Simulation summary

According to r2SCAN, orthorhombic La2Pd4Cu3 in Cmce has an imaginary dielectric function ε2 (interband only) at 0.5 eV of 51, an imaginary dielectric function ε2 (interband only) at 0.75 eV of 32, an imaginary dielectric function ε2 (interband only) at 1 eV of 27, an imaginary dielectric function ε2 (interband only) at 1.25 eV of 28, an imaginary dielectric function ε2 (interband only) at 1.5 eV of 25 and an imaginary dielectric function ε2 (interband only) at 2 eV of 22.
At the r²SCAN+U level, monoclinic Sr2UMoO6 in P21/c shows an effective density of states in the valence band at 300 K of 1.3e+20 cm⁻³, an energy separation to the next valence band of the same spin of 0.00 eV and a ΔE to VB top of opposite spin of 1.97 eV.
At the r2SCAN level, orthorhombic BaMg5Cu2 in Immm shows an imaginary dielectric function ε2 (interband only) at 3 eV of 6.2 and an imaginary dielectric function ε2 (interband only) at 5 eV of 1.9.
At the r2SCAN level, tetragonal KLi2PS4 in I-42m shows a formation energy relative to the convex hull of 0.0 meV/atom, a crystal binding energy relative to isolated atoms of 3.53 eV atom⁻¹ and a density ρ of 2.06 g/cm³.
At the HSE06 level, hexagonal La(SH)3 in P63/m shows a calculated E_gap of 3.39 eV.
At the r2SCAN level, Ti2Ni2GaSb in I-42d shows a ΔE(VB1–VB2) of 0.00 eV.
According to r²SCAN+rVV10, C3H2CuN7 in P21/c has a c-axis hole effective mass of 8.2 mₑ and an effective hole mass parallel to b of 16 mₑ.
According to r2SCAN, trigonal Sc4In2O9 in P-3c1 has a G of 79.3 GPa, an elastic modulus of 208 GPa, a ν of 0.31, a density ρ of 5.08 g/cm³, a B of 183 GPa and a universal anisotropy of 0.10.
According to r²SCAN shifted to the HSE06 gap, cubic LiTiNiAl in F-43m has an α at 589 nm (direct transitions only) of 62 per μm and an ideal PCE at 0.5 μm absorber thickness (direct transitions only) of 20.6 %.
At the r²SCAN+rVV10 shifted to the HSE06 gap level, Cs3Ca2I2Br5 in I4/mmm shows a photon energy at which the direct absorption coefficient reaches 1 μm⁻¹ of 5.47 eV, a calculated absorption threshold measured from the band-gap energy of 0.13 eV, a photon energy at which the direct absorption coefficient reaches 10 μm⁻¹ of 5.79 eV, an α at 589 nm (direct transitions only) of 0.00 per μm and an ideal PCE at 0.5 μm absorber thickness (direct transitions only) of 0.0 %.
According to r²SCAN+rVV10, monoclinic Hg3ZrSe2Cl6 in P21/c has a band-gap shift per unit pressure of -52.0 meV/GPa, a calculated slope of Eg versus the natural logarithm of volume of 1.24 eV and a B of 23.8 GPa.
At the r²SCAN+rVV10 level, monoclinic BaAs3 in C2/m shows a stiffness coefficient c46 of -0.1 GPa.
According to r2SCAN, monoclinic Ni2Al in C2/m has a calculated E_gap of 0.00 eV.
According to r2SCAN, orthorhombic Bi2ScIrO8 in Cmmm has a magnetic polarization J of 0.10 T and a spin polarization of the density of states at the Fermi level of -4 %.
At the r2SCAN level, trigonal Y2MgAg3 in P-3m1 (remark: metallic, and in good metals electrons carry most of the heat) shows a Wiedemann–Franz estimate of κe at T = 300 K of 13 W/m·K, a Pugh ratio (K/G) of 3.30, a longitudinal wave speed cL of 3.86 km/s, a shear wave velocity of 1.80 km/s, a Debye velocity of 2.02 km/s, a ΘD of 215 K and an amorphous limit of the lattice thermal conductivity of 0.53 W/m·K.
According to r2SCAN, orthorhombic LaMg2Pt in Cmcm has an imaginary dielectric function ε2 (interband only) at 0.5 eV of 57, an imaginary dielectric function ε2 (interband only) at 0.75 eV of 45, an imaginary dielectric function ε2 (interband only) at 1 eV of 32, an imaginary dielectric function ε2 (interband only) at 1.25 eV of 22, an imaginary dielectric function ε2 (interband only) at 1.5 eV of 21 and an imaginary dielectric function ε2 (interband only) at 2 eV of 22.
At the r²SCAN+rVV10 level, monoclinic Sc5GeTe5 in C2/m shows a reflectivity (450 nm) of 39 %, a reflectivity (550 nm) of 39 %, a reflectivity (633 nm) of 38 % and a reflectivity (650 nm) of 37 %.
At the r²SCAN+rVV10 level, C8H6Cl4CuN4 in P21/c shows a formation energy per atom of -0.12 eV atom⁻¹.
According to r2SCAN, hexagonal Dy3CoGaS7 in P63 has a net magnetisation without the 4f contribution of 0.00 μB per formula unit.
According to r2SCAN, monoclinic ZrRhPd in Cm has a zirconium 4d density of states at the Fermi energy per eV per zirconium atom of 0.52, a rhodium 4d density of states at the Fermi energy per eV per rhodium atom of 0.29 and a palladium 4d density of states at the Fermi energy per eV per palladium atom of 0.15.
According to r2SCAN, orthorhombic Ti6Zn5In in Immm (remark: metallic, and in good metals electrons carry most of the heat) has a Pugh ratio (K/G) of 1.75, a longitudinal wave speed cL of 5.60 km/s, a shear wave velocity of 3.19 km/s, a Debye velocity of 3.54 km/s, a ΘD of 419 K and an amorphous limit of the lattice thermal conductivity of 1.0 W/m·K.
According to r²SCAN+rVV10, hexagonal Tm6FeSb2 in P-62m has an imaginary dielectric function ε2 (interband only) at 0.5 eV of 38, an imaginary dielectric function ε2 (interband only) at 0.75 eV of 36, an imaginary dielectric function ε2 (interband only) at 1 eV of 31, an imaginary dielectric function ε2 (interband only) at 1.25 eV of 25, an imaginary dielectric function ε2 (interband only) at 1.5 eV of 20 and an imaginary dielectric function ε2 (interband only) at 2 eV of 12.
At the r²SCAN+rVV10 level, monoclinic Ca2SnGeTe4 in P2/m shows a formation energy relative to the convex hull of 86 meV/atom, a crystal binding energy relative to isolated atoms of 3.71 eV atom⁻¹, a density ρ of 5.24 g/cm³ and a formation energy with SOC of -0.955 eV atom⁻¹.
At the r2SCAN level, tetragonal HfCrAl6 in P4/mmm shows a magnetic polarization J of 0.30 T and a spin polarization of the density of states at the Fermi level of -7 %.